Calculated properties

When unstrained PdAl (rhombohedral, R-3) is measured, the density is 7.75 g/cm³ (298 K, X-ray density, X-ray diffraction). PdAl (P213) (-1% biaxial strain in the (001) plane) was studied in r²SCAN, where its calculated density equals 7.786 g/cm³, its average nearest-neighbour interatomic distance equals 2.546 Å, its shortest Al nearest-neighbour distance equals 2.546 Å, its longest Al bond length in the first coordination shell equals 2.660 Å and its out-of-plane strain ε_⊥ for the (001) orientation equals 0.873 %.
Within PBEsol, Y2Rh6BC (Fm-3m) is found to have a calculated density of 9.599 g/cm³, an average nearest-neighbour interatomic distance of 2.224 Å, an a-axis length of 8.272 Å and an average nearest-neighbor distance at the 12-coordinate Y site of 2.925 Å.